Calculated properties

(101)-oriented α-cristobalite SiO2 with a single-silanol surface concentration of 4.9 × 10¹⁴ cm⁻², surface O atom (bonded to Si, and to Sn of the adsorbate; 0.4 Å below the adsorbate-free surface's top heavy atom) beside the adsorbed product of the step O-Sn(NMe2)3* + H → O-Sn(NMe2)2(NMeCH2)* + H2 (earlier: Sn(NMe2)4 binds at O-H and loses NMe2 as HNMe2), at a coverage of 0.61/nm²
functional: r2SCAN+rVV10
remark: the product may have lower forms
internuclear distance of the oxygen-silicon bond: 1.60 Å
surface–adsorbate O–Sn bond length: 1.95 Å